Computed values

Q: What does r²SCAN+rVV10 give for PbSiC2 (Pmm2) (at 2 GPa)?
A: The lattice constant a is 2.663 Å, the lattice parameter b is 3.113 Å, the unit-cell edge length c is 7.296 Å, the theoretical density is 7.120 g/cm³, the average nearest-neighbour interatomic distance is 1.884 Å and the minimum first-shell distance around Pb is 2.517 Å.

Task: estimate the HSE06+D3 result for SiP₂O₆F₂ (P-3, #147) ((0001) biaxial strain, ε = +0.75%) (remark: doubtful).
Answer: directional harmonic mean hole mass ⟨1/m_h*⟩⁻¹ 2.530 mₑ

Task: estimate the r²SCAN+rVV10 result for Mn2Ir4GaAl (P4/mmm) (remark: without LO-TO splitting).
Answer: highest optical phonon frequency at Γ 355 1/cm

Q: What does vdW-DF-cx give for lanthanum yttrium aluminum oxide (LaYAl₂O₆) (Imm2, #44) (P = 9 GPa)?
A: The electron effective mass is 0.74 mₑ.